Calculated properties

r²SCAN gives Nd$_4$B$_4$O$_{11}$F$_2$ (C2/c) a distance between the nearest boron and oxygen atoms of 1.36 angstrom, a distance between the nearest neodymium and oxygen atoms of 2.37 angstrom and a distance between the nearest neodymium and fluorine atoms of 2.49 angstrom.
r²SCAN predicts that KTlW$_2$O$_8$ (C2/c) has a distance between the nearest tungsten and oxygen atoms of 1.78 angstrom, a distance between the nearest thallium and oxygen atoms of 2.24 angstrom and a distance between the nearest potassium and oxygen atoms of 2.81 angstrom.